DFT results

r²SCAN predicts that the (100) surface of MgZrRh (P4/nmm) (9.7 Å film) has a surface energy of 1.8 J m-2.